Calculated properties

crystal	system	functional	remark	result
bare tetragonal SrTiO3(001), SrO-ended	ordered monolayer of the sulfonic acid C8H18O3S (R-SO3H → RSO3* + H*, R = octyl, H* on a surface anion), packing density 4.95 molecules/nm², 3 per supercell	optB88-vdW on rev-vdW-DF2 geometries	this kind of calculation missed its lab check; such changes were mostly too negative	coating-induced work function change Δφ from the vacuum level shift under flat-band conditions 1.98 eV
bare WC(0001), ending in W	ordered monolayer of the thiol C12H26S (R-SH → RS* + ½ H2, R = dodecyl), packing density 4.55 molecules/nm², 1 per supercell	optB88-vdW on rev-vdW-DF2 geometries	this kind of calculation missed its lab check; such changes were mostly too negative; noisy by about 0.05 eV	ΔWF upon coating -2.23 eV
bare β-Mo2N(001)	ordered monolayer of the carboxylic acid C7H6O2 (R-COOH → RCOO* + ½ H2, R = phenyl), 3.69 molecules per nm², 2 per cell	r2SCAN+rVV10 on rev-vdW-DF2 geometries	this kind of calculation missed its lab check; r2SCAN+rVV10's magnetism here may be an artefact; such changes were mostly too negative	ΔWF upon coating -0.92 eV
bare Pt(111)	ordered monolayer of the alkyne C10H18 (R-C≡CH → RCC* + ½ H2, R = octyl), 5 molecules per nm², 1 per cell	r2SCAN+rVV10 on rev-vdW-DF2 geometries	this kind of calculation missed its lab check; such changes were mostly too negative	ΔWF upon coating -2.30 eV
pristine Ta(110)	ordered monolayer of the amine C4H11N (R-NH2 → RNH2*, R = butyl), packing density 3.72 molecules/nm², 2 per supercell	BEEF-vdW on rev-vdW-DF2 geometries	this kind of calculation missed its lab check; such changes were mostly too negative	ΔWF upon coating -2.57 eV
pristine Ag(111)	ordered monolayer of the carboxylic acid C12H24O2 (R-COOH → RCOO* + ½ H2, R = undecyl), packing density 4.63 molecules/nm², 1 per supercell	rev-vdW-DF2	this kind of calculation missed its lab check; such changes were mostly too negative	ΔWF upon coating -0.52 eV
pristine Ni(111)	ordered monolayer of the carboxylic acid C13H26O2 (R-COOH → RCOO* + ½ H2, R = dodecyl), packing density 3.85 molecules/nm², 1 per supercell	BEEF-vdW on rev-vdW-DF2 geometries	this kind of calculation missed its lab check; such changes were mostly too negative	ΔWF upon coating -1.16 eV
pristine Al(111)	ordered monolayer of the phosphonic acid C6H2F5O3P (R-PO(OH)2 → RPO3H* + ½ H2, R = pentafluorophenyl), packing density 4.15 molecules/nm², 2 per supercell	r2SCAN+rVV10 on rev-vdW-DF2 geometries	this kind of calculation missed its lab check; such changes were mostly too negative; a thicker slab binds a little more weakly	ΔWF upon coating -0.43 eV